## ordered Sn0.75Ge0.25 [P-4m2], (001) in-plane biaxial strain of -0.8%
PBE results
V/N: 33.1 A^3/atom

## Ti3Hf2W3Si8 [Pmm2]
PBE results
V/N: 15.7 A^3/atom

## YCoAgB2 [I-4m2]
r2SCAN results
remark: doubtful: it includes the strain energy of another functional's geometry
formation energy from the elements: -0.05 eV per atom

## AlPS4 [P-42c], +3% biaxial strain in the (001) plane
PBE+D3(BJ) results
energy relative to the unstrained structure: 7.360 meV atom⁻¹
half-trace of the in-plane stress tensor (compression negative): 1.692 GPa

## InAl2Sb3 [P3m1], at 4.5 GPa
PBEsol+SOC results
electron effective mass m*: 0.32 mₑ

## ordered PbHf0.5Zr0.5O3 [P4/mmm]
PBEsol results
lattice parameter a: 4.125 Å
c: 8.252 Å
mass density: 9.227 g/cc
mean nearest-neighbor separation: 2.228 Å

## PdNi2 [Immm]
PBEsol results
magnetization M: 0.55 μB per atom

## Cu2Sc2S3Se [C2]
PBEsol results
shortest Sc–neighbor distance in the first coordination shell: 2.437 Å
first-shell Sc bond distance (max.): 2.562 Å

## ordered Mg0.25Cd0.25Zn0.5O [Pm], under +4.5% shear between [100] and [010]
GW (G0W0 from PBEsol) results
computed minimum direct band gap: 1.705 eV

## NiAuAg6In4 [Cm]
PET-OMat-S (machine-learned potential) results
V/N: 18.8 A^3/atom

## rock-salt CsCl [Fm-3m], +1% uniaxial strain along [110]
HSE06 results
computed Eg: 6.25 eV
experiment: unstrained CsCl (CsCl type, Pm-3m): band gap 8.3 eV (mostly low-temperature values)

## CdHfO3 (cadmium hafnate) [Cm]
r2SCAN results
remark: doubtful: it includes the strain energy of another functional's geometry
formation energy from the elements: -2.66 eV per atom

## MnTe (manganese monotelluride) [Cmcm], uniaxial [010] strain of -3%
PBEsol results
magnetization M: 0.00 μB per atom

## alpha-diiron trioxide
WC results
magnetization M: 0.00 μB per atom
experiment: saturation moment per atom 0.002 μB (α (hematite), in a saturating field, along perpendicular to [111], weak ferromagnetic moment of canted antiferromagnet)

## Li3Ni2SbO6 [C2/m]
LDA results
computed Eg: 0.86 eV

## Mn3B [Cmcm]
PBEsol results
remark: doubtful: it includes the strain energy of another functional's geometry
formation energy from the elements: -0.36 eV per atom

## hcp Sc [P63/mmc]
LDA results
electronic density of states near the Fermi level (within about 0.2 eV): 2.038 states/eV per atom

## RuPtInSb [Cm], (001) in-plane biaxial strain of -1.2%
PBEsol results
computed Eg: 0.00 eV

## rutile titanium(IV) oxide, under +3.6% shear between [110] and [001]
GFN1-xTB (tight binding) results
remark: without LO-TO splitting
maximum zone-center phonon frequency (no LO-TO splitting): 671 cm-1
experiment: unstrained TiO2 (rutile, P42/mnm): highest zone-centre phonon 826 cm⁻¹ (B2g, highest Raman-active mode)

## BaSnN2C2S2Cl2 [Pm]
PBEsol results
V/N: 21.3 A^3/atom

## ZrMoN2 [P-3m1], in the unit cell of NbMoN2
r2SCAN results
electronic density of states near the Fermi level (within about 0.2 eV): 0.263 states/eV per atom

## ordered CdS0.5Se0.5 [P3m1], (0001) in-plane biaxial strain of +1.5%
r2SCAN results
computed minimum direct band gap: 1.254 eV

## ordered GaTe0.5Se0.25S0.25 [P3m1]
HSE06@PBE results
computed minimum direct band gap: 0.505 eV

## MnBiBO4 [Cmce]
r2SCAN results
magnetization M: 0.00 μB per atom